r2SCAN run on Zn replacing Si at the (011) twin boundary in NiSi with the MnP structure, Si substitutional site, 2.0 Å off the boundary plane, 1 solute/0.66 nm² (remark: not checked against measurements) finished: segregation energy relative to a substitutional site in bulk NiSi (negative = favorable segregation) = 0.11 eV